DFT-PBE gives HfZr3O8 (No. 25) a formation energy of -3.39 eV per atom.